Calculated properties

PET-OMat-S (machine-learned potential) gives MoCo2Ni (P4/mmm) a single-crystal elastic constant C44 of 126.4 GPa, a ν_VRH of 0.299, a longitudinal wave speed cL in a polycrystal of 6.214 km s⁻¹, a polycrystalline transverse sound velocity of 3.327 km s⁻¹ and an elastic Debye temperature θD of 488.5 K.

r2SCAN gives MgHf₂C (R3m) (on the lattice of MgTi2C) a single-crystal elastic constant C44 of -16.11 GPa.

PET-OMat-S (machine-learned potential) gives HgIn₄P₄Se (R3m) a single-crystal elastic constant C44 of 22.12 GPa, a ν_VRH of 0.292, a longitudinal wave speed cL in a polycrystal of 4.130 km s⁻¹, a polycrystalline transverse sound velocity of 2.238 km s⁻¹ and an elastic Debye temperature θD of 247.2 K.

PET-OMat-S (machine-learned potential) gives Ca₂CN₂H₂ (P3̄m1) a single-crystal elastic constant C44 of 17.20 GPa, a ν_VRH of 0.297, a longitudinal wave speed cL in a polycrystal of 6.802 km s⁻¹, a polycrystalline transverse sound velocity of 3.657 km s⁻¹ and an elastic Debye temperature θD of 502.6 K.

MACE-MPA-0 (machine-learned potential) predicts that Sc₃CoGa₃Ge₂ (P6̄2m) has a single-crystal elastic constant C44 of 75.62 GPa, a ν_VRH of 0.272, a longitudinal wave speed cL in a polycrystal of 5.344 km s⁻¹, a polycrystalline transverse sound velocity of 2.991 km s⁻¹ and an elastic Debye temperature θD of 385.7 K.

CHGNet 0.3.0 (machine-learned potential) predicts that BiNiO₃ (R3m) has a single-crystal elastic constant C44 of 37.71 GPa, a ν_VRH of 0.280, a longitudinal wave speed cL in a polycrystal of 3.981 km s⁻¹, a polycrystalline transverse sound velocity of 2.200 km s⁻¹ and an elastic Debye temperature θD of 316.6 K.

PET-OMat-S (machine-learned potential) gives Nb₂Co₅NiAl₄ (I4/mmm) a single-crystal elastic constant C44 of 113.6 GPa, a ν_VRH of 0.289, a longitudinal wave speed cL in a polycrystal of 6.452 km s⁻¹, a polycrystalline transverse sound velocity of 3.512 km s⁻¹ and an elastic Debye temperature θD of 502.1 K.

PET-OMAD-S (machine-learned potential) gives ScSn2N3 (P-3m1) a single-crystal elastic constant C44 of 53.13 GPa, a ν_VRH of 0.315, a longitudinal wave speed cL in a polycrystal of 5.951 km s⁻¹, a polycrystalline transverse sound velocity of 3.094 km s⁻¹ and an elastic Debye temperature θD of 438.2 K.

SevenNet-l3i5 (machine-learned potential) predicts that Sc₃SnP₂ (P6₃/mmc) has a single-crystal elastic constant C44 of 43.49 GPa, a ν_VRH of 0.336, a longitudinal wave speed cL in a polycrystal of 5.323 km s⁻¹, a polycrystalline transverse sound velocity of 2.646 km s⁻¹ and an elastic Debye temperature θD of 321.8 K.

SevenNet-0 (machine-learned potential) predicts that BaAgSeF (P4/nmm) has a single-crystal elastic constant C44 of 19.53 GPa, a ν_VRH of 0.339, a longitudinal wave speed cL in a polycrystal of 3.321 km s⁻¹, a polycrystalline transverse sound velocity of 1.641 km s⁻¹ and an elastic Debye temperature θD of 192.2 K.

HSE06 predicts that ordered Cs₀.₂₅Rb₀.₇₅GdS₂ (R3̄m) (on the lattice of CsRb3Gd4Se8) has a single-crystal elastic constant C44 of 12.67 GPa, a maximum local spin moment of 7.026 μ_B, a ν_VRH of 0.198, a longitudinal wave speed cL in a polycrystal of 3.491 km s⁻¹, a polycrystalline transverse sound velocity of 2.143 km s⁻¹ and an elastic Debye temperature θD of 221.7 K.

MACE-MPA-0 (machine-learned potential) gives Fe₂CoNi₉ (P4/mmm) a single-crystal elastic constant C44 of 136.1 GPa, a ν_VRH of 0.290, a longitudinal wave speed cL in a polycrystal of 6.364 km s⁻¹, a polycrystalline transverse sound velocity of 3.463 km s⁻¹ and an elastic Debye temperature θD of 515.6 K.

MACE-MPA-0 (machine-learned potential) gives Cr₂CdC (R3m) (on the lattice of Cr2AlC) a single-crystal elastic constant C44 of 115.6 GPa, a ν_VRH of 0.340, a longitudinal wave speed cL in a polycrystal of 7.297 km s⁻¹, a polycrystalline transverse sound velocity of 3.591 km s⁻¹ and an elastic Debye temperature θD of 538.7 K.

HSE06 predicts that ordered W₀.₆₂₅Mo₀.₃₇₅ (P4/mmm) has a single-crystal elastic constant C44 of 142.2 GPa, a ν_VRH of 0.283, a longitudinal wave speed cL in a polycrystal of 5.771 km s⁻¹, a polycrystalline transverse sound velocity of 3.176 km s⁻¹ and an elastic Debye temperature θD of 421.4 K.

PET-OMat-S (machine-learned potential) predicts that Zn₇STe₆ (I4̄m2) has a single-crystal elastic constant C44 of 29.27 GPa, a ν_VRH of 0.291, a longitudinal wave speed cL in a polycrystal of 3.729 km s⁻¹, a polycrystalline transverse sound velocity of 2.026 km s⁻¹ and an elastic Debye temperature θD of 221.3 K.

SevenNet-l3i5 (machine-learned potential) predicts that Ti₄PdCu (P4/mmm) (on the lattice of Zr4PdCu) has a single-crystal elastic constant C44 of 27.27 GPa, a ν_VRH of 0.302, a longitudinal wave speed cL in a polycrystal of 3.525 km s⁻¹, a polycrystalline transverse sound velocity of 1.879 km s⁻¹ and an elastic Debye temperature θD of 229.7 K.

MACE-MPA-0 (machine-learned potential) predicts that LaMnTiPb2 (I-4m2) (remark: not the ground state) has a single-crystal elastic constant C44 of 16.43 GPa, a ν_VRH of 0.381, a longitudinal wave speed cL in a polycrystal of 3.054 km s⁻¹, a polycrystalline transverse sound velocity of 1.337 km s⁻¹ and an elastic Debye temperature θD of 152.9 K.

PET-OMat-S (machine-learned potential) gives Mn₃Co (I4/mmm) a single-crystal elastic constant C44 of 159.4 GPa, a ν_VRH of 0.170, a longitudinal wave speed cL in a polycrystal of 5.532 km s⁻¹, a polycrystalline transverse sound velocity of 3.490 km s⁻¹ and an elastic Debye temperature θD of 512.2 K.

PET-OMAD-S (machine-learned potential) gives La₆HfNbBi₁₀ (P3̄1m) a single-crystal elastic constant C44 of 22.14 GPa, a ν_VRH of 0.309, a longitudinal wave speed cL in a polycrystal of 2.877 km s⁻¹, a polycrystalline transverse sound velocity of 1.512 km s⁻¹ and an elastic Debye temperature θD of 163.6 K.

SevenNet-0+D3(BJ) (machine-learned potential) predicts that Sr₃Sc₄O₉ (R3) has a single-crystal elastic constant C44 of 45.75 GPa, a ν_VRH of 0.300, a longitudinal wave speed cL in a polycrystal of 6.921 km s⁻¹, a polycrystalline transverse sound velocity of 3.697 km s⁻¹ and an elastic Debye temperature θD of 513.5 K.

PBEsol gives Sr4HgPb2 (R-3m) a single-crystal elastic constant C44 of 18.96 GPa, a ν_VRH of 0.224, a longitudinal wave speed cL in a polycrystal of 2.926 km s⁻¹, a polycrystalline transverse sound velocity of 1.745 km s⁻¹ and an elastic Debye temperature θD of 173.4 K.

MACE-MPA-0 (machine-learned potential) gives TiCoNiAl (P4222) a single-crystal elastic constant C44 of 87.44 GPa, a ν_VRH of 0.363, a longitudinal wave speed cL in a polycrystal of 6.029 km s⁻¹, a polycrystalline transverse sound velocity of 2.799 km s⁻¹ and an elastic Debye temperature θD of 402.7 K.

PET-OMat-S (machine-learned potential) gives VTaNbN₃ (P3m1) a single-crystal elastic constant C44 of 156.1 GPa, a ν_VRH of 0.345, a longitudinal wave speed cL in a polycrystal of 6.426 km s⁻¹, a polycrystalline transverse sound velocity of 3.122 km s⁻¹ and an elastic Debye temperature θD of 480.8 K.

PET-OMat-S (machine-learned potential) predicts that YNi2O6 (P-31m) has a single-crystal elastic constant C44 of 74.89 GPa, a ν_VRH of 0.329, a longitudinal wave speed cL in a polycrystal of 6.763 km s⁻¹, a polycrystalline transverse sound velocity of 3.413 km s⁻¹ and an elastic Debye temperature θD of 511.1 K.

PET-OMat-S (machine-learned potential) predicts that In2AgAu3Sn3 (P3m1) has a single-crystal elastic constant C44 of 10.87 GPa, a ν_VRH of 0.400, a longitudinal wave speed cL in a polycrystal of 2.814 km s⁻¹, a polycrystalline transverse sound velocity of 1.150 km s⁻¹ and an elastic Debye temperature θD of 133.4 K.

MACE-MPA-0 (machine-learned potential) gives LaAsO₄ (I4₁/amd) (on the lattice of LaVO4) a single-crystal elastic constant C44 of 38.98 GPa, a ν_VRH of 0.343, a longitudinal wave speed cL in a polycrystal of 5.511 km s⁻¹, a polycrystalline transverse sound velocity of 2.693 km s⁻¹ and an elastic Debye temperature θD of 360.4 K.

PET-OMat-S (machine-learned potential) predicts that Hf2W7 (P-3m1) has a single-crystal elastic constant C44 of 87.97 GPa, a ν_VRH of 0.340, a longitudinal wave speed cL in a polycrystal of 4.414 km s⁻¹, a polycrystalline transverse sound velocity of 2.176 km s⁻¹ and an elastic Debye temperature θD of 282.8 K.

MACE-MPA-0 (machine-learned potential) gives Ni₇Cu₂ (P6̄2m) a single-crystal elastic constant C44 of 39.34 GPa, a ν_VRH of 0.337, a longitudinal wave speed cL in a polycrystal of 5.415 km s⁻¹, a polycrystalline transverse sound velocity of 2.687 km s⁻¹ and an elastic Debye temperature θD of 402.1 K.

MACE-MPA-0 (machine-learned potential) predicts that ordered Sc₀.₈Ga₀.₂N (I4/m) has a single-crystal elastic constant C44 of 149.1 GPa, a ν_VRH of 0.225, a longitudinal wave speed cL in a polycrystal of 8.818 km s⁻¹, a polycrystalline transverse sound velocity of 5.253 km s⁻¹ and an elastic Debye temperature θD of 775.6 K.

PBEsol predicts that PuMg2 (Fd-3m) has a single-crystal elastic constant C44 of 17.82 GPa, a maximum local spin moment of 5.489 μ_B, a ν_VRH of 0.269, a longitudinal wave speed cL in a polycrystal of 3.169 km s⁻¹, a polycrystalline transverse sound velocity of 1.781 km s⁻¹ and an elastic Debye temperature θD of 202.9 K.

PET-OMat-S (machine-learned potential) gives CuAg₃Au₃In₅ (P3m1) a single-crystal elastic constant C44 of 17.14 GPa, a ν_VRH of 0.388, a longitudinal wave speed cL in a polycrystal of 2.922 km s⁻¹, a polycrystalline transverse sound velocity of 1.248 km s⁻¹ and an elastic Debye temperature θD of 148.6 K.

PET-OMat-S (machine-learned potential) predicts that Ni₂RuTaO₆ (R3) has a single-crystal elastic constant C44 of 103.2 GPa, a ν_VRH of 0.316, a longitudinal wave speed cL in a polycrystal of 6.268 km s⁻¹, a polycrystalline transverse sound velocity of 3.249 km s⁻¹ and an elastic Debye temperature θD of 489.0 K.